First-principles data

compound; space group; case; experiment; functional; remark; harmonic average of the effective mass of holes over crystal directions [m_e]
orthorhombic Al1 As2 In3 P2; Pmm2, No. 25; superlattice with 2/2 periodicity; -; r2SCAN+D4; -; 0.147
CdHgZn2Se2Te2; Pm; 1 + 1 superlattice; -; RPBE; -; 0.122
cristobalite-like GeSe2; I-42d; -; -; revPBE; -; 0.430
trigonal Mo1 S2 Se2 W1; P3m1, No. 156; -; -; PBE+D3(BJ); -; 0.758
orthorhombic Al3 As1 P1 Sb1; Pmm2, No. 25; superlattice with 1/1 periodicity; -; DFT-r2SCAN; -; 0.319
InAl2N3; Imm2; -; -; PBEsol+D3(BJ); doubtful; 1.322
orthorhombic strontium dioxide (SrO2); Cmcm, No. 63; -; -; PBE+D3; -; 1.604
monoclinic Ba1 Br1 P1; Cc, No. 9; -; -; DFT-r2SCAN; doubtful; 1.155
monoclinic hafnium zirconate (HfZrO4); Pc, No. 7; -; -; DFT-PBEsol; -; 2.401
AlSb; F-43m; -; hole mass 0.4 m_e; RPBE+D3(BJ); -; 0.169
trigonal lanthanum yttriate (LaYO3); P-3m1, No. 164; superlattice with 2/2 periodicity; -; DFT-PBE; doubtful; 3.398
cubic HfO2; Fm-3m; -; -; DFT-PBE; -; 0.716